Mg₂SSe [R3̄m, no. 166] by hybrid DFT (HSE06) → computed band gap E_g 2.88 eV
Ga₂Cs₂As₂O [C2/m, no. 12] by PBEsol+D3 → electron band mass 0.27 m₀
RbKAgTiOF5 [Imm2] by HSE06+BSE → E_b (lowest direct exciton) 2.129 eV, photon energy of the first optically allowed exciton resonance 3.415 eV
YHgO6I [P312] by DFT (r2SCAN) (remark: without LO-TO splitting) → highest Γ-point phonon frequency 717 cm⁻¹
rubidium hydrosulfide (RbHS) [Cmcm, no. 63], at the lattice parameters of KHS by DFT (LDA) → computed minimum direct band gap 2.904 eV
AgInGeO4 [I-4] by MACE-MPA-0 (machine-learned potential) → lowest optical phonon frequency at Γ (imaginary shown as negative) 44.21 cm⁻¹
As₂SSe₂ [R3̄m, no. 166], under biaxial strain of +3% in the (0001) plane, other dimensions fixed by r2SCAN+D3(BJ) → lowest optical phonon frequency at Γ (imaginary shown as negative) -60.96 cm⁻¹
LiCsTeBr₅Cl [P1, no. 1] by DFT (r2SCAN) → ΔE_f -1.24 eV/atom